Computed values

r2SCAN on r2SCAN+rVV10 geometries gives a Se atom (bonded to 4 Mo of the surface) of reacted H2Se (split into Se (on Mo) and 2 × H (on Mo)) on bare Mo(110) (coverage 0.89 per nm²) (remark: other products may be lower) a Bader charge of Se (ground state) of -0.73 e, a Bader charge of Se (with the core hole, counting its charge) of -0.56 e and an adsorbate's gain of Bader electrons with the core hole (which overstates the charge transfer) of 0.82. r2SCAN predicts that a substitutional Se impurity at the O site in InGaZnO4 (No. 10) (Ga and Zn ordered in rows, charge +4, on the O site with 1 Ga at 1.94 Å and 3 In at 2.21 to 2.23 Å, atom: Se with 2 O at 1.78 to 1.85 Å, 3 In at 2.52 to 3.09 Å, 1 Ga at 2.77 Å and 1 Zn at 2.83 Å, part of the defect) has a Bader charge of Se (ground state) of 0.89 e.